DFT results

Within scalar-relativistic r2SCAN, the isolated neutral F–S diatomic system (lowest state found, positive when the dipole vector (− to +) points toward S) is found to have a net electric dipole at a pair distance of 1.4 Å of -0.47 D.
A surface Ti atom (bonded to 5 O, and to O of the adsorbate; 0.7 Å below the adsorbate-free surface's top heavy atom) beside intact adsorbed MeOH on bare anatase TiO2(101) (coverage 0.86 per nm²) was studied in HSE06 ΔSCF on r2SCAN+rVV10 geometries (remark: its calibration, in a metal, may not carry over; less sure for a transition metal in a compound), where its Ti 2p3/2 BE (vs. E_vac of the adsorbate-free surface, one-point calibration to experiment) equals 463.71 eV.
Within r2SCAN+rVV10, the reaction EtSH → SEt* + H* (by S-H scission; EtSH = ethanethiol) on W (110), bare (1.13 nm² supercell) (remark: not checked against measurements) is found to have a reaction energy from the separated reactants to the adsorbed products of -3.74 eV.
the aqueous equilibrium [Zn(C6H5O7)(H2O)3]⁻ ⇌ [Zn(C6H5O7)(OH)(H2O)]²⁻ + H2O + H⁺ (ligand, in any protonation state: citrate) was studied in ωB97M-V/C-PCM//B3LYP-D4 with no outer waters and a literature proton hydration energy (remark: the same calculation in ωB97M-V/SMD missed its lab check), where its pKa (25 °C) equals 9.5.